Computed values

r2SCAN+rVV10 predicts that Be4 S1 Se4 Zn1(101) surface (space group P2₁, #4) has a surface energy of 0.63 J m⁻². r2SCAN+rVV10 gives Cs1 La2 Te4 Y1(0001) surface (space group R-3m, #166) a surface energy of 0.44 J m⁻². DFT (r2SCAN) predicts that Mo1 Si2 Tb2(20-1) surface (space group C2/m, #12) has a surface energy of 1.16 J m⁻². r2SCAN+rVV10 gives F5 Rb1 Si1(101) surface (space group P2₁2₁2₁, #19) (remark: perhaps lowered by a distortion) a surface energy of 0.35 J m⁻².